RuCoIrNiSi8 (P2/m) by PET-OMat-S (machine-learned potential) (remark: doubtful: the cell and its end members may not have kept one structure) => enthalpy of mixing ΔH_mix from the Cmmm end members RuCo₂NiSi₈ and RuIr₂NiSi₈ 8.265 meV/atom